Calculated properties

Sc2Ge2Te5 (P-3m1), -4.5% uniaxial deformation along [1-100]; rVV10; calculated lowest direct bandgap 0.674 eV
ordered GeS0.75Se0.25, atomically thin sheet; DFT-LDA; valence band maximum below the vacuum level 4.83 eV
BiSbTe3 (R3m), -0.75% uniaxial strain along [11-20]; PBE+D3(BJ); strain energy 0.280 meV atom⁻¹; σ_uniaxial (tensile > 0) -0.370 GPa
tetragonal TiPbO3, under biaxial strain of -1% in the (001) plane; GGA-PBE; strain perpendicular to the (001) plane 1.968 %
Hf4ZnCdO10 (Amm2); PET-OMat-S (machine-learned potential); volume per atom 14.1 Å³/atom
Ga4P2AsSb (Amm2), -1.5% uniaxial deformation along [100]; GGA-PBE; volume per atom 23.5 Å³/atom
SnSe, sheet, +2.4% biaxial strain in its plane; LDA (VWN); calculated band-gap energy 1.08 eV
SnGe6Pb (Pm); GGA-PBE; volume per atom 27.7 Å³/atom
Au2Pd2Pt3Ni (Fmm2), under biaxial strain of +2.25% in the (010) plane; MACE-MPA-0 (machine-learned potential); volume per atom 16.1 Å³/atom
Sb2Ni2Al2O9 (Pbam); PBE+U; volume per atom 13.1 Å³/atom
fcc Pb; GGA-PBE; bulk modulus B 40 GPa [measured: bulk modulus 41 GPa]
TiHfGe2Si2 (F222), under biaxial strain of -1.6% in the (010) plane; GGA-PBE; N(E) within ~0.2 eV of EF 0.341 states/eV per atom; strain energy 10.36 meV atom⁻¹; mean in-plane stress σ∥ (positive = tensile) -6.402 GPa